Simulation summary

LaNi<sub>2</sub>GeSb (#129) / PBEsol+DMFT / maximum long-time d-shell magnetic moment in the paramagnetic phase: 0.067 Bohr magnetons / instantaneous d-shell moment (maximum over sites): 0.988 Bohr magnetons / quasiparticle mass enhancement 1/Z: 1.223